Simulation summary

monoclinic Hf2Sn2S7Te (space group Cm, no. 8), at 6 GPa / r²SCAN / average volume per atom: 22.1 Å³ per atom
tetragonal MgSnS2 (space group P4mm, no. 99) / rev-vdW-DF2 / average volume per atom: 24.4 Å³ per atom
hexagonal HfV4C3 (space group P6_3/mmc, no. 194), at 2.5 GPa / PBEsol / average volume per atom: 10.8 Å³ per atom
trigonal ordered In0.5Ga0.5As (space group P3m1, no. 156) / LDA / average volume per atom: 24.9 Å³ per atom